Simulation summary

HSE run on Zr2TiCu in P4/mmm, (110) surface, 10.8 Å film finished: computed band gap = 0.00 eV